DFT results

We ran r2SCAN+rVV10 on monoclinic Si$_2$O$_3$(OH)$_2$ [No. 4] and found that its density ρ is 2.22 g/cm3 and its crystal binding energy relative to isolated atoms is 5.53 eV atom⁻¹. When Si2O3(OH)2 (monoclinic, P2/c) is measured, the density is 2060 kg/m³.

We ran r2SCAN meta-GGA on cubic Ba$_3$Nb$_4$O$_{12}$ [No. 229] and found that its density ρ is 6.09 g/cm3, its energy above the lowest-energy combination of other phases is 7 meV per atom, its crystal binding energy relative to isolated atoms is 6.58 eV atom⁻¹ and its density of states at the Fermi level is 0.19 per eV per atom.

When KPtAs [P-6m2] is calculated with r2SCAN meta-GGA, the E$_{form}$ is -0.52 eV atom⁻¹.

When Lu4C3 [Pm-3m] is calculated with r2SCAN meta-GGA, the E$_{form}$ is -0.37 eV atom⁻¹.